{"compound": "clean W(110) surface", "system": "methanethiol adsorbed, supercell area of 1.13 nm²", "method": "rev-vdW-DF2//r2SCAN+rVV10", "remark": "this method missed its lab check on desorption", "molecular adsorption energy (negative if bound) [eV]": -1.64}
{"compound": "amorphous HfO2 surface bearing 6.7 OH groups per nm²", "system": "tetrakis(dimethylamido)hafnium adsorbed on a full inhibitor layer of pyrrole (bound by pyrrole + OH* → C4H4N* + H2O; 3.3 per nm²), supercell area of 1.19 nm²", "method": "rev-vdW-DF2//r2SCAN+rVV10", "remark": "not checked against measurements; one patch of a glass that a learned potential made", "molecular adsorption energy (negative if bound) [eV]": -0.84}
{"compound": "clean Ru(0001) surface", "system": "tricarbonyl(trimethylenemethane)ruthenium adsorbed on a full inhibitor layer of 3-hexyne (bound by hexyne → C6H9* + ½ H2; 3.2 per nm²), less one molecule per cell,, supercell area of 1.57 nm²", "method": "optB88-vdW//r2SCAN+rVV10", "remark": "not checked against measurements", "molecular adsorption energy (negative if bound) [eV]": -0.61}
{"compound": "hydroxylated m-ZrO2(-111) with 4.5 × 10¹⁴ bridging OH/cm²", "system": "bis(tert-butylimido)bis(dimethylamido)molybdenum adsorbed, supercell area of 1.33 nm²", "method": "optB88-vdW//r2SCAN+rVV10", "remark": "not checked against measurements; includes a rearrangement of the surface", "molecular adsorption energy (negative if bound) [eV]": -2.10}
{"compound": "clean TiN(100)", "system": "WF6 adsorbed on a full inhibitor layer of acetic acid (bound by AcOH → C2H3O2* + ½ H2; 5.6 per nm²), supercell area of 1.78 nm²", "method": "rev-vdW-DF2//r2SCAN+rVV10", "remark": "not checked against measurements; its electronic state is in doubt; the adsorbed precursor is ionized, so this holds only at about one per cell", "molecular adsorption energy (negative if bound) [eV]": -0.82}
{"compound": "amorphous MoO3 with an OH density of 4.1 nm⁻², as a model of native Mo oxide", "system": "tetrakis(dimethylamido)hafnium adsorbed on a full inhibitor layer of aniline (bound by aniline + OH* → C6H6N* + H2O; 2.7 per nm²), less one molecule per cell,, supercell area of 1.46 nm²", "method": "rev-vdW-DF2//r2SCAN+rVV10", "remark": "not checked against measurements; one patch of a glass that a learned potential made", "molecular adsorption energy (negative if bound) [eV]": -1.47}
{"compound": "amorphous SiO2 with 4.1 OH per nm²", "system": "(1,3-cyclohexadiene)(p-cymene)ruthenium adsorbed on a full inhibitor layer of acetic acid (bound by AcOH + OH* → C2H3O2* + H2O; 3.4 per nm²), 1.45 nm² cell", "method": "rev-vdW-DF2//r2SCAN+rVV10", "remark": "not checked against measurements; one patch of a glass that a learned potential made; the slab has a lower form", "molecular adsorption energy (negative if bound) [eV]": -0.76}
{"compound": "clean Mo(110) surface", "system": "GaCl3 adsorbed on a full inhibitor layer of butanethiol (bound by BuSH → C4H9S* + ½ H2; 5.9 per nm²), less one molecule per cell,, supercell area of 1.54 nm²", "method": "r2SCAN+rVV10", "remark": "not checked against measurements", "molecular adsorption energy (negative if bound) [eV]": -0.38}
{"compound": "amorphous Al2O3 surface bearing 7.2 OH groups per nm²", "system": "isopropoxodimethylaluminium adsorbed on a full inhibitor layer of acetylacetone (enol) (bound by Hacac + OH* → C5H7O2* + H2O; 3.6 per nm²), supercell area of 1.11 nm²", "method": "HSE06-D3(BJ)//r2SCAN+rVV10", "remark": "not checked against measurements; one patch of a glass that a learned potential made; the slab has a lower form", "molecular adsorption energy (negative if bound) [eV]": -1.57}
{"compound": "clean Cu(111) surface", "system": "bis(tert-butylimido)bis(dimethylamido)molybdenum adsorbed, supercell area of 1.48 nm²", "method": "RPBE//r2SCAN+rVV10", "remark": "not checked against measurements", "molecular adsorption energy (negative if bound) [eV]": 1.94}
{"compound": "amorphous Si3N4 with 4.3 NH2 and 4.3 NH per nm²", "system": "bis(ethylbenzene)molybdenum adsorbed on a full inhibitor layer of acetylacetone (enol) (bound by Hacac + NH2* → C5H7O2* + NH3; 3.4 per nm²), 1.16 nm² cell", "method": "optB88-vdW//r2SCAN+rVV10", "remark": "not checked against measurements; one patch of a glass that a learned potential made; the slab has a lower form", "molecular adsorption energy (negative if bound) [eV]": -1.11}
{"compound": "Cu2O(100) with 5.6 bridging OH per nm² (a model of copper's native oxide)", "system": "(1-ethyl-1,4-cyclohexadiene)(ethylbenzene)ruthenium adsorbed, 1.43 nm² cell", "method": "r2SCAN+rVV10", "remark": "not checked against measurements; crowded by its periodic images", "molecular adsorption energy (negative if bound) [eV]": -1.21}
{"compound": "AlN(0001) with three NH2 and one NH3 per four surface Al atoms", "system": "butylphosphonic acid adsorbed, supercell area of 1.00 nm²", "method": "HSE06-D3(BJ)//r2SCAN+rVV10", "remark": "not checked against measurements; the polar slab has an unscreened field", "molecular adsorption energy (negative if bound) [eV]": -1.07}